When SiB2CS2 in R3m is calculated with HSE06, the computed minimum direct energy gap is 4.22 eV.
When Ag2Cu2O3 in I41/amd is calculated with HSE06, the computed minimum direct energy gap is 2.34 eV, the D_calc is 6.91 g/cm³ and the E_hull (compound itself excluded from the hull) is 8 meV per atom. Experimentally, Ag2Cu2O3 (I41/amd) has an optical gap of 2.2 eV (direct, RF magnetron sputtered film).
We ran r2SCAN on SbSe3 in P-1 and found that its computed minimum direct energy gap is 1.28 eV.
When LiZn2ScS4 in P-3m1 is calculated with HSE06, the computed minimum direct energy gap is 3.50 eV.
We ran HSE06 on RbAg(NO3)F in P-6m2 and found that its computed minimum direct energy gap is 3.67 eV.
We ran r2SCAN on TiCsTe2 in R-3m and found that its computed minimum direct energy gap is 0.49 eV.
When TiGaBa3N4 in P1 is calculated with r2SCAN, the computed minimum direct energy gap is 1.94 eV.
We ran r2SCAN on MoB2O6 in P2 and found that its computed minimum direct energy gap is 2.77 eV.
We ran r2SCAN on TaNbSi2N6 in P21/c and found that its computed minimum direct energy gap is 1.67 eV.
When Cu2OF2 in Fddd is calculated with HSE06, the computed minimum direct energy gap is 4.13 eV.
When MoFeBiSbO7 in Cc is calculated with HSE06, the computed minimum direct energy gap is 1.61 eV.
When Ca3Co2O5 in R-3m is calculated with r2SCAN+U, the computed minimum direct energy gap is 3.28 eV.
We ran r2SCAN on MoWN4 in Pmma and found that its computed minimum direct energy gap is 1.55 eV.
When rutile-type calcium chloride is calculated with r2SCAN, the computed minimum direct energy gap is 5.92 eV. Measurements on CaCl2 (Pnnm) find a band gap of 10.5 eV (single crystal, XPS and quantum yield).
When LiPaUO6 in C2/m is calculated with r2SCAN, the computed minimum direct energy gap is 2.46 eV.
When Ag4Rb4BrF15 in Cm is calculated with HSE06, the computed minimum direct energy gap is 2.63 eV and the computed Eg^SOC is 2.45 eV.